| Formula | Symmetry | System | Theory | Calculated Eg^dir [eV] | experiment |
|---|---|---|---|---|---|
| SrAgTeCl | P4/nmm | - | SCAN0 | 3.248 | - |
| chalcopyrite zinc germanium arsenide | I-42d, tetragonal | -3% uniaxial strain along [100], other dimensions held | mBEEF | 0.688 | unstrained ZnGeAs2 (chalcopyrite, I-42d): band gap 1.15 eV (300 K) |
| magnesium cyanamide (MgCN2) | P63/mmc, hexagonal | - | DD-RSH-CAM | 6.849 | - |
| MgCdSSe | P3m1, trigonal | - | HSE06@PBE | 2.660 | - |